Computed values

## a-InGaZnO4 cooled at a rate of 3 × 10¹² K/s, In atom (with a share of the trapped electrons; neighbours O at 2.07, 2.10 and 2.36 Å; nearest metal In at 2.93 Å; 1.79 Å from the defect) at an O vacancy holding one H (charge -1; as H on metal; the missing O was bonded to 2 In and 1 Zn; nearest metals In at 1.8 Å, In at 1.8 Å, Zn at 2.0 Å, Ga at 3.0 Å and Ga at 3.4 Å)
LAK ΔSCF on r2SCAN geometries results
remark: not checked against measurements; a learned potential made the glass; metals trap two of the electrons, and in HSE06 such forms are almost never as stable as charge +1; without the cell's charged background, about 0.2 eV higher per unit of positive charge
In 3d XPS binding energy shift vs. the mean over In atoms in the defect-free film: -0.49 eV